Computed values

YRh₃C [Pm-3m, cubic] / r2SCAN / formation energy -0.55 eV per atom
CoRh18Zn10B8 [P4/mbm] / r2SCAN / formation energy -0.44 eV per atom
AuZn₄ [I4/m, tetragonal] / r2SCAN / formation energy -0.10 eV per atom
Ni7AlS16 [R-3] / r2SCAN / formation energy -0.46 eV per atom
LaMnCuP2 [I-4m2] / r2SCAN / formation energy -0.97 eV per atom
HgCdTe2 [P-4m2] / r2SCAN+rVV10 / formation energy -0.33 eV per atom
orthorhombic perovskite YCoO₃, no spin / r2SCAN+rVV10 / formation energy -2.68 eV per atom
CaPb₁₆Zn₃Ti₄Nb₈O₄₈ [Cm, monoclinic] / r2SCAN / formation energy -2.26 eV per atom
Hf₄C₃Sb [P6₃/mmc, hexagonal] / r2SCAN+rVV10 / formation energy -1.00 eV per atom
Sc₂Ru₅AlSi₂ [P4/mbm, tetragonal] / r2SCAN / formation energy -0.75 eV per atom
SrZrSe₃ [Pnma, orthorhombic] / r2SCAN+rVV10 / formation energy -1.90 eV per atom
LiCd2InSe4 [Cm] / r2SCAN / formation energy -0.89 eV per atom
Rb₄RuO₄ [C2/m, monoclinic] / r2SCAN / formation energy -1.36 eV per atom
Cu₂CdIn₂Se₅ [Cm, monoclinic] / r2SCAN+rVV10 / formation energy -0.56 eV per atom
CeNi4Zn [P-6m2] / r2SCAN / formation energy -0.30 eV per atom
CdGa4Sb4S [I-4] / r2SCAN / formation energy -0.24 eV per atom
Y₃NiTe [C2/m, monoclinic] / r2SCAN / formation energy -0.77 eV per atom
La2BiTe [I41/amd] / PBEsol / formation energy -1.35 eV per atom
NpRu2Zn [P4/mmm] / r2SCAN / formation energy -0.28 eV per atom
Bi₂Ge₃O₉ [P6₃/m, hexagonal] / r2SCAN / formation energy -1.65 eV per atom
AlVO3 [R-3] / r2SCAN / formation energy -2.95 eV per atom
Sm₂Te₃ [Pnma, orthorhombic] / r2SCAN / formation energy -1.71 eV per atom
ZrFe₃ [P6₃/mmc, hexagonal] / r2SCAN / formation energy -0.14 eV per atom
Sr₅CaO₆ [C2/m, monoclinic] / r2SCAN / formation energy -3.01 eV per atom